First-principles data

When tetragonal VAl<sub>2</sub>Ge (P4/mmm) is calculated with DFT-PBE, the density of states within about 0.2 eV of the Fermi energy is 0.587 states/eV per atom, the Fermi velocity averaged over the Fermi surface is 4.047 10⁵ m/s, the spin polarization near the Fermi level is 1.82 % and the largest single-site spin moment (m<sub>max</sub>) is 1.194 Bohr magnetons. When TlSe-type In<sub>0.5</sub>Ga<sub>0.5</sub>Se (I4/mcm) is calculated with rev-vdW-DF2, the relative energy vs. the P-6m2 polymorph is 9.06 meV per atom. We ran PBE+D3(BJ) on TaMoS2Se2 (P-6m2) (+1.5% biaxial strain in the (0001) plane) and found that its relative change in the (0001) interplanar spacing is -0.429 %. We ran rev-vdW-DF2 on monoclinic SnCdO<sub>2</sub> (Cm) (biaxially strained by -1% in the (010) plane) and found that its mean atomic volume is 15.4 Å³/atom.